Computed values

Crystal  Symmetry  Case  Method  Remark  Result
Cd3ZnSTe3  R3m  -1.5% biaxial strain in the (11-20) plane  DFT (r2SCAN)  -  energy relative to the unstrained cell 3.385 meV/atom; mean in-plane stress, positive in tension -1.172 GPa
ZnSe  R3m  -1% biaxial strain in the (0001) plane  Stillinger-Weber (force field)  -  energy relative to the unstrained cell 1.555 meV/atom; mean in-plane stress, positive in tension -1.099 GPa
Mg4ZnS3Se2  R3m  +1% biaxial strain parallel to (0001), zero out-of-plane strain  PET-OMat-S (machine-learned potential)  -  energy relative to the unstrained cell 1.796 meV/atom; mean in-plane stress, positive in tension 1.179 GPa
ZrO2  P42/nmc  +1% uniaxial strain along [001]  DFT (r2SCAN)  -  energy relative to the unstrained cell 0.967 meV/atom; uniaxial stress, positive in tension 2.717 GPa
W3MoS2Se6  P3m1  -0.75% biaxial strain in the (0001) plane  optPBE-vdW  -  energy relative to the unstrained cell 1.758 meV/atom; mean in-plane stress, positive in tension -1.705 GPa
Mg2CdZnSe4  Cm  +1.6% biaxial strain parallel to (001), zero out-of-plane strain  MACE-MPA-0 (machine-learned potential)  -  energy relative to the unstrained cell 4.308 meV/atom; mean in-plane stress, positive in tension 1.544 GPa
SrMgAl4  P6/mmm  +2% uniaxial strain along [11-20]  mBEEF  doubtful: the k-mesh, or the interpolation on it, may be too coarse  energy relative to the unstrained cell 0.649 meV/atom; uniaxial stress, positive in tension 1.096 GPa
WO2Cl2  Pmc21  -1% biaxial strain in the (100) plane  r2SCAN+rVV10  -  energy relative to the unstrained cell 2.387 meV/atom; mean in-plane stress, positive in tension -1.702 GPa
In4N2PSb  P3m1  -3% biaxial strain parallel to (0001), zero out-of-plane strain  CHGNet 0.3.0 (machine-learned potential)  doubtful: it relaxed to a cell whose proportions differ from the given one's by over 8%  energy relative to the unstrained cell 13.14 meV/atom; mean in-plane stress, positive in tension -3.358 GPa
GaAl2N3  Imm2  (001)-plane biaxial strain: +2%  PET-MAD-S 1.6+D3(BJ) (machine-learned potential)  -  energy relative to the unstrained cell 7.358 meV/atom; mean in-plane stress, positive in tension 5.395 GPa
kawazulite (Bi2Te2Se)  -  +1.5% strain applied along the [1-100] axis  r2SCAN+D3(BJ)-ATM  -  energy relative to the unstrained cell 1.295 meV/atom; uniaxial stress, positive in tension 0.850 GPa
ZrTiAg  I4mm  ε = +2% along [100], all other strain components zero  EAM (force field)  -  energy relative to the unstrained cell 3.549 meV/atom; uniaxial stress, positive in tension 2.825 GPa
Be2Zn3S4Se  I-4m2  shear strain of +2.4% between the [100] and [001] directions  DFT (PBEsol)  -  energy relative to the unstrained cell 1.765 meV/atom; shear stress 1.334 GPa
Mg2CdZnO4  P4mm  -4.5% biaxial strain in the (001) plane, other dimensions held  BLYP  -  energy relative to the unstrained cell 52.24 meV/atom; mean in-plane stress, positive in tension -17.61 GPa
Ba2LaBiO6  C2/m  -4.5% strain applied along the [010] axis  PET-OMAD-S+D3(BJ) (machine-learned potential)  -  energy relative to the unstrained cell 12.99 meV/atom; uniaxial stress, positive in tension -5.712 GPa
Cs2GeP2  Ibam  (100)-plane biaxial strain: -1.2%  DFT (r2SCAN)  -  energy relative to the unstrained cell 1.766 meV/atom; mean in-plane stress, positive in tension -0.687 GPa